Crystal & Case & Functional & Remark & E$_t$ − E$_v$ (+5/+3), a-InGaZnO$_4$ [eV] \\
\hline
nitrogen on the oxygen site near the interface of a-SiO$_2$ on a-InGaZnO$_4$ & 6.3 Å into the amorphous InGaZnO4 from interface 2 & TASK & one site in one model; the glass itself may hold the carrier; includes a wider rearrangement of the stack; an unsure charge correction; its depth differs with its charge; the same calculation in HSE06 missed its lab check & 0.97 \\